DFT results

Calculations on Fe on Al's site in zinc-blende AlP (F-43m) (neutral, 5 unpaired electrons) with PBEsol (partly with r2SCAN force constants) + T-matrix and Boltzmann transport (remark: the same calculation in r2SCAN missed its lab check; leaves out scattering by the defect's spin or reorientation) yield a defect concentration n$_{d}$ that lowers κ$_{L}$ by 10% at 300 K of 1.5e+19 per cm³ and a defect concentration n$_{d}$ that lowers κ$_{L}$ by 50% at 300 K of 2.4e+20 per cm³.
Calculations on magnesium at an interstitial site ($\mathrm{Mg_{i}}$) in B4 ZnO (charge +2, no free-carrier scattering, averaged over directions) with HSE06 (partly with r2SCAN force constants) + T-matrix and Boltzmann transport (remark: the same calculation in r2SCAN missed its lab check on dopants that give free carriers; the defect's scattering is probably a little low; rough, as an atom is too loosely held to be harmonic) yield a defect concentration n$_{d}$ that lowers κ$_{L}$ by 10% at 300 K of 9.3e+18 per cm³ and a defect concentration n$_{d}$ that lowers κ$_{L}$ by 50% at 300 K of 1.2e+20 per cm³.
Calculations on sodium at an interstitial site ($\mathrm{Na_{i}}$) in β-Si$_{3}$N$_{4}$ (P6$_{3}$/m) (charge +1, no free-carrier scattering, averaged over directions) with PBEsol (partly with r2SCAN force constants) + T-matrix and Boltzmann transport (remark: the same calculation in r2SCAN missed its lab check on dopants that give free carriers; the defect's scattering is probably a little low; this method makes the pure crystal's conductivity far too high; a defect's relative effect may be much too large; rough, as an atom is too loosely held to be harmonic) yield a defect concentration n$_{d}$ that lowers κ$_{L}$ by 10% at 300 K of 2.8e+19 per cm³ and a defect concentration n$_{d}$ that lowers κ$_{L}$ by 50% at 300 K of 4e+20 per cm³.
With HSE06 (partly with r2SCAN force constants) + T-matrix and Boltzmann transport, we obtain for fluorine at an interstitial site ($\mathrm{F_{i}}$) in 4H-SiC (4H polytype, charge +1, no free-carrier scattering, averaged over directions) (remark: the same calculation in r2SCAN missed its lab check on dopants that give free carriers; the defect's scattering is probably a little low; rough, as an atom is too loosely held to be harmonic) a defect concentration n$_{d}$ that lowers κ$_{L}$ by 10% at 300 K of 7.8e+18 per cm³ and a defect concentration n$_{d}$ that lowers κ$_{L}$ by 50% at 300 K of 1.5e+20 per cm³.
With HSE06 (partly with r2SCAN force constants) + T-matrix and Boltzmann transport, we obtain for carbon incorporated on the oxygen sublattice ($\mathrm{C_{O}}$) in monoclinic Ga$_{2}$O$_{3}$ (threefold (two tetrahedral Ga neighbors) O site, charge -1, 1 unpaired electron, no free-carrier scattering, averaged over directions) (remark: the same calculation in r2SCAN missed its lab check on dopants that give free carriers; the defect's scattering is probably a little low; leaves out scattering by the defect's spin or reorientation) a defect concentration n$_{d}$ that lowers κ$_{L}$ by 10% at 300 K of 2e+20 per cm³.
Calculations on strontium on a lattice site ($\mathrm{Sr_{C}}$) in C (Fd-3m) (charge +1, 3 unpaired electrons, no free-carrier scattering) with r2SCAN + T-matrix and Boltzmann transport (remark: this method missed its lab check on dopants that give free carriers; leaves out scattering by the defect's spin or reorientation) yield a defect concentration n$_{d}$ that lowers κ$_{L}$ by 10% at 300 K of 1e+18 per cm³ and a defect concentration n$_{d}$ that lowers κ$_{L}$ by 50% at 300 K of 1.4e+19 per cm³.
With PBEsol (partly with r2SCAN force constants) + T-matrix and Boltzmann transport, we obtain for silicon at an interstitial site ($\mathrm{Si_{i}}$) in α-Al$_{2}$O$_{3}$ (R-3c) (charge +2, no free-carrier scattering, averaged over directions) (remark: the same calculation in r2SCAN missed its lab check on dopants that give free carriers; the defect's scattering is probably a little low) a defect concentration n$_{d}$ that lowers κ$_{L}$ by 10% at 300 K of 1.6e+19 per cm³ and a defect concentration n$_{d}$ that lowers κ$_{L}$ by 50% at 300 K of 2.4e+20 per cm³.
Calculations on interstitial C in zinc-blende BP (F-43m) (neutral) with PBEsol (partly with r2SCAN force constants) + T-matrix and Boltzmann transport (remark: the same calculation in r2SCAN missed its lab check; from a small supercell, whose images affect the defect strongly; the force constants are rough) yield a defect concentration n$_{d}$ that lowers κ$_{L}$ by 10% at 300 K of 7.1e+17 per cm³ and a defect concentration n$_{d}$ that lowers κ$_{L}$ by 50% at 300 K of 1.6e+19 per cm³.